Calculated properties

With r2SCAN, we obtain for BaPt₂In₂ intermetallic (P4/nmm) a resistivity times mean free path along worst axis of 40.9 ×10⁻¹⁶ Ω m². Calculations on C₂H₅Cd₂N₅O₈S₂ (P-1) with r2SCAN+rVV10 yield a distance to the next valence band of 0.22 eV. With r2SCAN+rVV10, we obtain for C₅H₇N₃S (P2₁/c) an energy above hull of 197 meV/atom, a cohesive energy of 4.56 eV/atom and a density of 1.51 g/cm³. Calculations on NaTiSi₂O₆ (P-1) with r2SCAN+U shifted to the HSE06 gap yield an onset of direct absorption at 1 per μm of 3.18 eV, a theoretical onset above band gap of 0.19 eV, an onset of direct absorption at 10 per μm of 6.24 eV, a direct absorption at 589 nm of 0.00 per μm and an efficiency of an ideal solar cell 0.5 μm thick by direct absorption of 1.8 %. Calculations on SrZrTiIr₂ intermetallic (I-4m2) with r2SCAN yield a colour CIELAB (L*) of 73, a colour CIELAB (a*) of -2, a colour CIELAB (b*) of 1 and a colour CIELAB (C*) of 2. Calculations on 2H-NbS₂ with HSE06 yield a sizes of the largest moments within atomic spheres (Nb) of 0.49 μB. Calculations on AgP₃O₉ (C222₁) with r2SCAN yield an electron mass (along c) of 3.5 m_e, an electron mass (along b) of 4.5 m_e and an electron mass (along a) of 5.6 m_e. Calculations on Sc5TiIr6 (Immm) with r2SCAN yield a resistivity times mean free path along worst axis of 37.3 ×10⁻¹⁶ Ω m². Calculations on the scandium tungsten antimonide Sc₆WSb₂ (P-62m) with r2SCAN yield an energy of formation of -0.57 eV/atom. With r2SCAN, we obtain for ZrTi3Au4 (P4mm) an energy of formation of -0.48 eV/atom. Calculations on VW₄Mo intermetallic (P-3m1) with r2SCAN yield an interband ε2 (0.5 eV) of 33, an interband ε2 (0.75 eV) of 22, an interband ε2 (1 eV) of 34, an interband ε2 (1.25 eV) of 35, an interband ε2 (1.5 eV) of 32 and an interband ε2 (2 eV) of 24. Calculations on ordered CaAg₂Ga₁.₅Al₀.₅ (P-4m2) with r2SCAN yield a width of hyperbolic range of 0.00 eV and a mean interband ε2 from 800 to 2500 nm of 28.